DFT results

K₃Mn₂O₈ (R3̄m) by r2SCAN+U (remark: the magnetic order is undecided) -> largest atomic moment 0.49 μB, magnetisation 0.06 T, size of the spin polarisation at Fermi level 100 %, lead of parallel spins over the best other order 1 meV per magnetic atom
scheelite-type NaReO₄ by r2SCAN+rVV10 -> bulk modulus 38 GPa
Ca2MnO4 (I4/mmm) by r2SCAN+U -> swelling on filling with Mg 19.5 %, mean voltage on filling with Mg 1.62 V, mean binding energy of Mg in the voids 3.24 eV per atom, energy above rivals once filled with Mg 67 meV per atom, mean voltage of filling it with Mg 1.62 V
half-Heusler TaIrSn by r²SCAN -> density 13.76 g/cm³, energy above competing phases -181 meV/atom, cohesive energy 6.69 eV/atom
Cr3AsS7 (R3) by r²SCAN -> volume 18.0 Å³ per atom
TlIn₃Te₆ (Cm) by r²SCAN -> formation energy -0.35 eV per atom
KAgO (Cmc2₁) by PBEsol -> density 3.69 g/cm³; vs experiment: KAgO (tetragonal, I-4): density 4.01 g/cm³ (directly measured density)
Na₂PdTe₂ (Immm) by r²SCAN -> formation energy -0.79 eV per atom
CsMnCl₄ (P4/mmm) by r2SCAN+U -> largest atomic moment 3.88 μB, magnetisation 0.26 T, size of the spin polarisation at Fermi level 100 %, lead of parallel spins over the best other order 6 meV per magnetic atom
BeSiO₃ (P4₁22) by r²SCAN -> electronic permittivity by r2SCAN 2.37
Er₂Rh₃SiH₂ (Cm) by r²SCAN (remark: 4f moments left out) -> magnetic moment 0.00 μB per atom
LiLuMgAs2 (P3m1) by r²SCAN -> shear modulus 49 GPa, Young's modulus 117 GPa
CaEr₂Se₄ (P2/m) by r2SCAN+rVV10 -> density 5.99 g/cm³, energy above competing phases 13 meV/atom; vs experiment: CaEr2Se4 (rhombohedral CaHo2Se4 type): density 5.88 g/cm³ (X-ray density)
Mn₂CrN₄ (Fd3̄m) by r²SCAN -> largest atomic moment 2.84 μB, magnetisation 1.36 T, size of the spin polarisation at Fermi level 85 %, lead of parallel spins over the best other order 37.5 meV per magnetic atom
LiSmO2 (C2/m) by HSE06 (remark: 4f levels left out) -> calculated least direct gap 3.93 eV
α′-Ga₂S₃ (Cc) by r²SCAN -> electronic permittivity by r2SCAN 5.47; vs experiment: Ga2S3 (γ, F-43m): electronic permittivity 5.8 (298 K, infrared reflectivity)
FeWO₄Br (Imm2) by r2SCAN+U+rVV10 -> formation energy -1.71 eV per atom
CsKSnI6 (I-4) by r2SCAN+rVV10 -> volume 42.3 Å³ per atom
TaTc₂Al (Fm3̄m) by r²SCAN -> formation energy -0.47 eV per atom
tetragonal Ba₂CaReO₆ by PBE -> density 6.61 g/cm³, energy above competing phases -59 meV/atom, cohesive energy 5.76 eV/atom, states at Fermi level 0.44 per eV per atom
K₂PtTe₂ (Immm) by r²SCAN -> density 5.37 g/cm³, energy above competing phases -45 meV/atom, cohesive energy 3.35 eV/atom
Mn₃Pd₂F₁₀ (P4₂/mnm), double counting: following, kelvin: 600 by PBEsol+DMFT at 600 K with no U on the anions, paramagnetic -> paramagnet's gap by DMFT 3.1 eV, paramagnet's largest lasting local moment along one axis by DMFT 4.8 μB, largest instantaneous local moment along one axis by DMFT 4.86 μB
CaFeO₂Cl (C2/m) by PBE -> density 3.28 g/cm³, energy above competing phases -14 meV/atom, cohesive energy 4.90 eV/atom
Sr5As3H (P63/mcm) by r2SCAN+rVV10 -> formation energy -1.28 eV per atom
Na2CO3 (P63/mcm) by PBE -> formation energy -1.72 eV per atom; vs experiment: Na2CO3 (C2/m): formation enthalpy -269.46 kcal/mol (298 K)
CsGaS₂-mC16 by PBE -> density 3.34 g/cm³, energy above competing phases -62 meV/atom, cohesive energy 3.44 eV/atom
Cs₃Au₃P₂ (Cmce) by r2SCAN+rVV10 -> formation energy -0.58 eV per atom
ClOF₃ (Cm) by r²SCAN -> volume 15.1 Å³ per atom
La₃RhPtAu₄ (Amm2) by r²SCAN -> magnetic moment 0.00 μB per atom
K₂Lu₅Au₃O₁₀ (R3m) by r2SCAN+rVV10 -> volume 15.2 Å³ per atom
RbBaPaZrO₆ (P4/nmm) by r²SCAN -> magnetic moment 0.00 μB per atom
Cr2S3 (Pbcn) by PBE -> density 4.02 g/cm³, energy above competing phases 62 meV/atom, cohesive energy 4.15 eV/atom; vs experiment: Cr2S3 (phase not stated): density 3.77 g/cm³ (292 K), cohesive energy 4.05 eV per atom (heats of formation)